Simulation summary

Formula, Symmetry, System, Functional, Remark, Result, experiment
intermetallic Sc3Ir2In3, P-62m, -, PET-OMAD-S (machine-learned potential), -, Hill shear modulus 52.92 GPa; E_VRH 136.4 GPa; C11 183.8 GPa; C12 83.30 GPa; C13 74.94 GPa; C33 143.8 GPa, -
intermetallic Ta2NbGa2 (100), P4/mbm, 13.7 Å film, HSE06, -, D(E) averaged from about 0.2 eV below to about 0.2 eV above EF 0.446 states/eV per atom, -
cadmium zinc sulfide (Cd4ZnS5), R3m, "(11-20)-oriented surface, 6.1 Å film", LDA, -, ionization energy 6.11 eV, -
FeBiSbF8, Cm, -, r²SCAN+rVV10, -, "max. atomic spin moment ms 3.545 μ_B; energy of mixing ΔE_mix (reference states: FeBi2F8 and FeSb2F8, both in space group C2/m) 10.64 meV per atom", -
Sr2AgAuBi2, P-4m2, -, AM05, -, atomic volume 29.9 Å³ per atom, -
Ru2Co3, Immm, "(110) surface, 8.4 Å film", r²SCAN, -, electron work function 4.96 eV, -
TiCoAgAl, P4mm, -, PET-OMat-S (machine-learned potential), without LO-TO splitting, highest optical phonon frequency at Γ 311 1/cm, -
cesium rubidium calcium hydride (CsRbCa2H6), Fm-3m, -, r²SCAN, -, effective mass of electrons 0.49 mₑ, -
zinc telluride (ZnTe), Pmmn, -, DD-r²SCANH, -, theoretical largest gap near EF 2.419 eV; theoretical HOMO-LUMO energy gap ΔEHL 2.419 eV, "ZnTe (sphalerite, F-43m): band gap 2.25 eV (at Γ)"
intermetallic LiScPdSn (110), F-43m, 4.6 Å film, HISS+SOC, -, ionization energy 3.02 eV, -
intermetallic Pt2Pd2Ni5, C2/m, -, PET-OMat-S (machine-learned potential), -, atomic volume 13.0 Å³ per atom, -
intermetallic V3PdCu (110), I4mm, 8.5 Å film, HSEsol, doubtful: it includes the strain energy of another functional's geometry, specific surface energy 2.40 J m⁻², -
intermetallic HfPd5Cu2, C2/m, "neutral Cu monovacancy (V_Cu), 32-atom cell, from the pure elements", SevenNet-0 (machine-learned potential), -, defect formation energy 0.76 eV, -
AlGa3P3Sb (11-20), R3m, 6.0 Å film, r²SCAN+D4, -, ionization energy 5.33 eV, -
MgHfZrPd, P4mm, -, r²SCAN, -, D(E) averaged from about 0.2 eV below to about 0.2 eV above EF 0.524 states/eV per atom; average electron speed at the Fermi level 4.841 10⁵ m/s, -
W5Ge4Si6, I4mm, "Ge-site Bi (Bi_Ge) (site 3 of 4), 25% Bi", PBEsol, -, lattice parameter along the a axis 3.228 angstrom; c-axis lattice parameter 43.67 angstrom; mean dopant-site bond length (CN = 10) 3.201 angstrom; per-atom volume change ΔV/V0 8.555 %, -
YAu2In, -, "(110) film, about 7 Å thick", r²SCAN, -, D(E) averaged from about 0.2 eV below to about 0.2 eV above EF 0.459 states/eV per atom, -
intermetallic KSrBi (10-10), P6_3/mmc, 5.1 Å film, r²SCAN+D3(BJ)-ATM+SOC, doubtful: it includes the strain energy of another functional's geometry, specific surface energy 0.84 J m⁻², -
Pt3Sn4, R-3m, -, PBEsol, -, D(E) averaged from about 0.4 eV below to about 0.4 eV above EF 0.328 states/eV per atom; Hill shear modulus 39.09 GPa; E_VRH 106.3 GPa; C11 172.1 GPa; C12 113.1 GPa; C13 84.44 GPa, -
Ag2CdSiSeTe3, Cm, "neutral Te-on-Se antisite, 32-atom cell, from the pure elements", HSE06, doubtful: it includes the strain energy of another functional's geometry, defect formation energy 0.41 eV, -
intermetallic ScHfAl4, F-43m, "neutral Sc-on-Al antisite (Sc_Al), 48-atom cell, from the pure elements", r²SCAN, -, defect formation energy 1.62 eV, -
scandium aluminum tantalum oxide (ScAlTa2O8), P2/m, "Al-site Ge (Ge_Al), 1 in 4", HSE06, -, theoretical largest gap near EF 3.728 eV; theoretical HOMO-LUMO energy gap ΔEHL 0.000 eV, -
Ag3SF2, C2/m, "S-site Br (Br_S), 1 in 5", HSE06, -, D(E) averaged from about 0.4 eV below to about 0.4 eV above EF 0.162 states/eV per atom, -
Nb4Ta4AsP7, Cm, "neutral Nb monovacancy (V_Nb) (site 4 of 4), 32-atom cell", PBEsol, -, D(E) averaged from about 0.4 eV below to about 0.4 eV above EF 0.383 states/eV per atom, -